Simulation summary

compound	case	theory	remark	result
H-terminated Si(100)-(2×1) with one H per dimer atom	reaction Si-H* + Ti(NMe2)4 → Si-Ti(NMe2)3* + HNMe2 (ligand exchange on a hydrogen-ended surface), periodic surface cell, 1.18 nm²	transition-state theory on HSE06-D3(BJ)//r²SCAN+rVV10	not checked against measurements; a lower path may exist	log10[k(100 °C)/s⁻¹], starting from the adsorbed state 5.3; log10[k(200 °C)/s⁻¹], starting from the adsorbed state 6.9; log10[k(300 °C)/s⁻¹], starting from the adsorbed state 8.0; log10[k(400 °C)/s⁻¹], starting from the adsorbed state 8.7
α-cristobalite SiO2(101) with 4.9 single silanols per nm²	reaction O-InMe2* + H2O → O-InMe(OH)* + CH4 (co-reactant's ligand exchange; following O-H* + InMe3 → O-InMe2* + CH4; the grafted In is bonded to one O and one OH of the surface), 1.63 nm² cell	transition-state theory on r²SCAN+rVV10	this method missed its lab check on barriers	log10[k(300 °C)/s⁻¹], starting from the adsorbed state 4.7; log10[k(400 °C)/s⁻¹], starting from the adsorbed state 6.0